DFT results

Formula, Symmetry, Case, Method, avg. NN distance rNN [angstrom], Average distance from the Ga site to the atoms in its nearest-neighbour shell [angstrom]
SnGa4SiO10, "Amm2, #38", on the lattice of Al4SnSiO10, DFT-PBEsol, 1.824, 1.917